Task: estimate the rev-vdW-DF2//r2SCAN+rVV10 result for the etch step (*Ge)2(*GeBr)GeBr + HCl(g) → (*Ge)2GeBrCl + *GeHBr (HCl breaking the Ge-Ge dimer bond) on (100) germanium with a 2×1 dimer reconstruction and every dimer atom singly Br-terminated (1.28 nm² supercell) (remark: not checked against measurements).
Answer: reactant adsorption energy (negative if bound) -0.19 eV and energy of reaction (infinitely separated reactants to product) 0.53 eV

Task: estimate the r²SCAN result for the Ni-substituted Σ5 (210)[001] STGB (Ru site) of CsCl-type RuAl (number of solute atoms per unit GB area = 2.51 nm⁻²) (remark: the solute's site lies off the boundary plane).
Answer: minimum Ni–Al separation 2.39 Å, minimum Ni–Ru separation 2.79 Å, minimum Ni-Ni internuclear distance 2.98 Å and normal expansion relative to the clean grain boundary -0.04 Å

Q: What does HSE06 give for a Mn_Sr center in cubic SrTiO3?
A: The distance between Mn and its nearest neighbor O in the +3 charge state is 1.77 Å, the Mn dopant offset from the lattice site at q = +3 is 1.14 Å, the distance between Mn and its nearest neighbor O in the +2 charge state is 1.77 Å, the Mn dopant offset from the lattice site at q = +2 is 1.16 Å, the distance between Mn and its nearest neighbor O in the +1 charge state is 1.95 Å and the Mn dopant offset from the lattice site at q = +1 is 0.98 Å.

Task: estimate the r2SCAN+rVV10 result for the reaction O-H* + AlMe3 → O-AlMe2* + CH4 (first ligand exchange) on hydroxylated β-Ga2O3 substrate, (010) face, OH site density 5.8 nm^-2 (terminal) and 5.8 nm^-2 (bridging) (surface cell area 1.37 nm²).
Answer: Bader charge of the reacting H atom at the transition state 0.47 e, Bader charge of the reacting Al atom at the transition state 2.44 e and Bader charge of the reacting C atom at the transition state -0.61 e